First-principles data

Formula; Symmetry; Functional; Remark; E_mix (ref. Y3Zn2In and Y3Hg2In, both P4/mmm) [meV per atom]
tetragonal Y3ZnHgIn; I4/mmm, tetragonal; DFT (LDA); doubtful: it includes the strain energy of another functional's geometry; 9.738